We ran SG4 on WAu5 (space group P-62m) (remark: doubtful: it includes the strain energy of another functional's geometry) and found that its formation energy is 0.3 eV/atom.